Simulation summary

formula & system & method & remark & result \\
\hline
gaseous SiH3(SH) & name: (sulfanyl)silane & r2SCAN-D4//ωB97X-D3(BJ) & not checked against measurements; the ion is at best metastable & EA (adiabatic) -0.33 eV; negative-ion vertical detachment energy 1.25 eV \\
gaseous Si(CH2Ph)F3 & name: (benzyl)trifluorosilane & B2GP-PLYP-D3(BJ)//ωB97X-D3(BJ) & the ion is at best metastable & EA (adiabatic) -0.66 eV \\